Relaxed structures from a DFT study of the aqueous cleavage of the Si-Si bond of SiH3-SiH3 (a cluster model of silicon) by F⁻; 2 further explicit waters

They can include metastable forms and fragments. Learned potentials proposed many of the starting structures.

The reactants' complex (1 F, 10 H, 2 O and 2 Si atoms, charge -1, singlet), relaxed in B3LYP-D4 in a continuum of water:
15
pbc="F F F"
Si -0.632 -0.913 -1.129
Si -1.234 1.32 -0.755
F 0.809 0.467 1.013
O 3.089 0.266 -0.112
O -0.441 -0.747 2.877
H -1.45 -1.483 -2.242
H 0.788 -1.048 -1.542
H -0.886 -1.769 0.057
H -1.802 1.54 0.598
H -0.113 2.261 -1.001
H -2.311 1.705 -1.72
H 2.184 0.333 0.323
H 2.928 -0.234 -0.926
H -0.977 -1.418 2.429
H 0.049 -0.28 2.132

The products' complex (1 F, 10 H, 2 O and 2 Si atoms, charge -1, singlet), relaxed in B3LYP-D4 in a continuum of water:
15
pbc="F F F"
Si -0.004 -0.687 1.698
Si -0.146 -0.833 -2.397
F 0.269 -2.45 1.482
O 0.844 2.63 -0.05
O -0.177 1.114 1.903
H -0.499 -0.963 3.082
H -1.001 -0.735 0.585
H 1.443 -0.465 1.422
H 1.034 -1.274 -1.616
H -1.3 -1.72 -2.115
H 0.176 -0.9 -3.846
H -0.488 0.566 -2.044
H 0.491 2.268 -0.876
H -1.083 1.391 2.108
H 0.443 2.058 0.665

An intermediate (1 F, 10 H, 2 O and 2 Si atoms, charge -1, singlet), relaxed in B3LYP-D4 in a continuum of water:
15
pbc="F F F"
Si -1.386 -1.162 0.15
Si -0.331 -0.122 -1.673
F -1.603 0.567 1.003
O 0.655 1.782 1.499
O 2.652 -0.049 0.968
H -2.876 -1.243 0.2
H -0.597 -1.528 1.362
H -1.211 -2.556 -0.527
H -0.963 -0.559 -2.954
H 1.092 -0.574 -1.752
H -0.297 1.369 -1.701
H 0.703 2.539 0.897
H -0.223 1.355 1.308
H 2.455 -0.425 0.097
H 1.93 0.607 1.124

An intermediate (1 F, 10 H, 2 O and 2 Si atoms, charge -1, singlet), relaxed in B3LYP-D4 in a continuum of water:
15
pbc="F F F"
Si -1.7 1.257 0.696
Si -0.055 -2.226 0.372
F -1.404 1.212 -0.914
O 2.225 0.216 0.106
O 1.312 1.885 -1.907
H -2.338 -0.018 1.071
H -0.413 1.474 1.383
H -2.618 2.399 0.901
H -1.275 -2.328 -0.543
H 0.469 -3.643 0.125
H -0.789 -2.535 1.678
H 1.668 1.291 -1.203
H 3.036 -0.256 -0.138
H 0.35 1.783 -1.824
H 1.531 -0.511 0.198

An intermediate (1 F, 10 H, 2 O and 2 Si atoms, charge -1, singlet), relaxed in B3LYP-D4 in a continuum of water:
15
pbc="F F F"
Si -0.094 -0.969 1.732
Si 0.004 -0.704 -2.402
F -0.225 -2.648 1.741
O -0.038 2.181 -0.767
O 0.156 1.274 1.741
H 0.091 -0.746 3.18
H -1.417 -0.638 1.17
H 1.085 -0.833 0.859
H 1.342 -1.445 -2.392
H -0.808 -1.807 -1.723
H -0.381 -1.059 -3.84
H -0.032 1.342 -1.337
H 0.756 2.667 -1.043
H -0.522 1.731 2.264
H 0.084 1.654 0.818
